Computed values

ThHf2Co9 (0001) [R-3m] was studied in DFT (r2SCAN), where its surface energy equals 2.09 J/m2.
AgBe2GaSe4 [I-42m] was studied in DFT (r2SCAN), where its lattice thermal conductivity along a at 300 K by the Boltzmann equation in r2SCAN equals 6.01 W/(m K), its lattice thermal conductivity along b at 300 K by the Boltzmann equation in r2SCAN equals 6.01 W/(m K), its lattice thermal conductivity along c at 300 K by the Boltzmann equation in r2SCAN equals 4.77 W/(m K), its free path beyond which half of the heat is carried at 300 K by the Boltzmann equation in r2SCAN equals 69.5 nm, its mean lattice thermal conductivity with one isotope of each element at 300 K by the Boltzmann equation in r2SCAN equals 5.74 W/(m K) and its share of the heat-carrying phonons' scattering that is by four-phonon collisions in r2SCAN at 300 K equals 15.3 %.
CeHf3O8 [P-1] was studied in hybrid DFT (HSE06), where its calculated band gap equals 3.96 eV.
Within r²SCAN+rVV10, YInSe3 [R3m] is found to have a net moment of 0.00 μB/atom.